DFT results

We ran revTPSS on Nb3AsP2 [Cm] (Cm order with 25% unlike pairs) (remark: doubtful: it includes the strain energy of another functional's geometry) and found that its energy relative to the Cm order with 42% unlike pairs is -3.643 meV/atom.

We ran PET-OMAD-S (machine-learned potential) on monoclinic ordered Ga0.25Al0.75As [Pm, No. 6] and found that its energy relative to the Cm order with 42% unlike pairs is -0.062 meV/atom.

We ran PET-OMAD-S (machine-learned potential) on monoclinic ordered Al0.25Ga0.75N [Pm, No. 6] and found that its energy relative to the Cm order with 42% unlike pairs is -0.353 meV/atom.

When monoclinic ordered InAs0.25P0.75 [Pm, No. 6] is calculated with PBE0 (remark: doubtful: it includes the strain energy of another functional's geometry), the energy relative to the Cm order with 42% unlike pairs is -0.838 meV/atom.

We ran PET-OMAD-S (machine-learned potential) on In3AlSb4 [Cm] (Cm order with 33% unlike pairs) and found that its energy relative to the Cm order with 42% unlike pairs is 0.483 meV/atom.